With hybrid DFT (HSE06), we obtain for orthorhombic Mn$_{6}$O$_{7}$F$_{5}$ (space group No. 38) a calculated E$_{gap}$ of 2.24 eV.
Calculations on triclinic C$_{4}$H$_{6}$Cl$_{2}$N$_{2}$OV (space group No. 2) with hybrid DFT (HSE06) yield a calculated E$_{gap}$ of 4.10 eV.